{"compound": "Li3LaBi2", "space_group": "P-3m1", "method": "PBEsol", "remark": "without LO-TO splitting", "highest Γ-point phonon frequency [cm^-1]": 358}
{"compound": "two-layer pseudowollastonite (calcium metasilicate)", "system": "biaxial ε∥ = +2%, (001) plane", "method": "r²SCAN", "remark": "without LO-TO splitting", "highest Γ-point phonon frequency [cm^-1]": 1165}